Calculated properties

In₂Mg₁₅Ca₂ [#166] | r²SCAN | electrons per atom (filled shells, In 5s): 1.6 | band centre from the Fermi level (filled shells, In 5s): -5.42 eV | electrons per atom (filled shells, In 5p): 3.4 | band centre from the Fermi level (filled shells, In 5p): -2.43 eV
CdSrAsH [#186] | r²SCAN | electrons per atom (filled shells, Cd 4d): 10 | band centre from the valence band top (filled shells, Cd 4d): -8.46 eV | electrons per atom (filled shells, As 4s): 1.8 | band centre from the valence band top (filled shells, As 4s): -10.07 eV | electrons per atom (filled shells, As 4p): 4.8 | band centre from the valence band top (filled shells, As 4p): -1.60 eV
Au₅CuSi [#123] | r²SCAN | electrons per atom (filled shells, Cu 3d): 9.8 | band centre from the Fermi level (filled shells, Cu 3d): -2.43 eV | electrons per atom (filled shells, Au 5d): 9.7 | band centre from the Fermi level (filled shells, Au 5d): -4.82 eV | electrons per atom (filled shells, Si 3p): 3.1 | band centre from the Fermi level (filled shells, Si 3p): -4.90 eV
HgBaK₂Sb₂ [#26] | r2SCAN+rVV10 | electrons per atom (filled shells, Sb 5s): 1.8 | band centre from the valence band top (filled shells, Sb 5s): -8.46 eV | electrons per atom (filled shells, Sb 5p): 4.6 | band centre from the valence band top (filled shells, Sb 5p): -1.30 eV
NpB₄ [#127] | r²SCAN | electrons per atom (filled shells, Np 6d): 2.1 | band centre from the Fermi level (filled shells, Np 6d): -4.34 eV | electrons per atom (filled shells, Np 5f): 4.1 | band centre from the Fermi level (filled shells, Np 5f): -0.88 eV | electrons per atom (filled shells, B 2p): 2.3 | band centre from the Fermi level (filled shells, B 2p): -5.06 eV
K₈HI₄Br₃ [#166] | r2SCAN+rVV10 | electrons per atom (filled shells, K 3p): 6.0 | band centre from the valence band top (filled shells, K 3p): -13.08 eV | electrons per atom (filled shells, H 1s): 1.6 | band centre from the valence band top (filled shells, H 1s): -0.03 eV | electrons per atom (filled shells, I 5p): 5.7 | band centre from the valence band top (filled shells, I 5p): -1.39 eV
SnBiSr₂Se₅ [#36] | r2SCAN+rVV10 | electrons per atom (filled shells, Se 4p): 4.9 | band centre from the Fermi level (filled shells, Se 4p): -3.53 eV
In₄Pd₂Ir [#139] | r²SCAN | electrons per atom (filled shells, Ir 5d): 8.2 | band centre from the Fermi level (filled shells, Ir 5d): -2.74 eV | electrons per atom (filled shells, Pd 4d): 9.4 | band centre from the Fermi level (filled shells, Pd 4d): -3.60 eV | electrons per atom (filled shells, In 5s): 1.0 | band centre from the Fermi level (filled shells, In 5s): -6.73 eV
Ta₃CS₃ [#11] | r²SCAN | electrons per atom (filled shells, Ta 5d): 3.8 | electrons per atom (filled shells, C 2p): 3.3 | band centre from the Fermi level (filled shells, C 2p): -5.43 eV | electrons per atom (filled shells, S 3p): 4.5 | band centre from the Fermi level (filled shells, S 3p): -4.47 eV
ZrMg₁₅ [#187] | r²SCAN | electrons per atom (filled shells, Zr 4d): 4.0 | band centre from the Fermi level (filled shells, Zr 4d): -1.05 eV
CH₆O₈P₂Pu [#14] | r2SCAN+rVV10 | electrons per atom (filled shells, C 2p): 3.6 | band centre from the valence band top (filled shells, C 2p): -4.29 eV | electrons per atom (filled shells, P 3p): 1.2 | band centre from the valence band top (filled shells, P 3p): -5.24 eV | electrons per atom (filled shells, O 2p): 4.9 | band centre from the valence band top (filled shells, O 2p): -3.26 eV
C₁₂H₄₀As₂Mn₃N₈S₈ [#2] | r2SCAN+rVV10 | electrons per atom (filled shells, N 2p): 4.0 | band centre from the valence band top (filled shells, N 2p): -6.51 eV | electrons per atom (filled shells, H 1s): 0.6 | band centre from the valence band top (filled shells, H 1s): -6.79 eV | electrons per atom (filled shells, Mn 3d): 5.2 | band centre from the valence band top (filled shells, Mn 3d): -2.62 eV
Ba₃H₂As₄O₁₄ [#15] | r²SCAN | electrons per atom (filled shells, Ba 5p): 5.9 | band centre from the valence band top (filled shells, Ba 5p): -9.72 eV | electrons per atom (filled shells, H 1s): 0.3 | band centre from the valence band top (filled shells, H 1s): -6.65 eV | electrons per atom (filled shells, As 4s): 0.5 | band centre from the valence band top (filled shells, As 4s): -8.05 eV
SnPtY [#189] | r²SCAN | electrons per atom (filled shells, Y 4d): 2.1 | band centre from the Fermi level (filled shells, Y 4d): -2.82 eV | electrons per atom (filled shells, Pt 5d): 9.0 | band centre from the Fermi level (filled shells, Pt 5d): -3.74 eV | electrons per atom (filled shells, Sn 5s): 1.3 | band centre from the Fermi level (filled shells, Sn 5s): -8.08 eV
C17H15BrO [P-1] | r2SCAN+rVV10 | electrons per atom (filled shells, C 2p): 2.8 | band centre from the valence band top (filled shells, C 2p): -4.75 eV | electrons per atom (filled shells, H 1s): 0.7 | band centre from the valence band top (filled shells, H 1s): -5.42 eV | electrons per atom (filled shells, O 2p): 4.6 | band centre from the valence band top (filled shells, O 2p): -3.02 eV
AuPt₄La₂Si₃ [#115] | r²SCAN | electrons per atom (filled shells, Au 5d): 9.6 | band centre from the Fermi level (filled shells, Au 5d): -4.86 eV | electrons per atom (filled shells, Si 3p): 2.8 | band centre from the Fermi level (filled shells, Si 3p): -3.87 eV